DFT results

1. Cu (Fm-3m), cleavage through a sheet of Te on Cu sites in the (100) plane, 3.92 Te per nm² or 1 per 4 primitive cells of the plane, neutral cell, cut between atomic planes 1.79 Å apart: r²SCAN+rVV10 on r²SCAN geometries (remark: the same calculation in r2SCAN missed its lab check) relaxed ΔW_sep per Te atom (bulk-to-surface E_seg, negative if embrittling) -2.75 eV, change in relaxed work of separation ΔW_sep/W_sep,0 relative to the pure crystal -42.3 %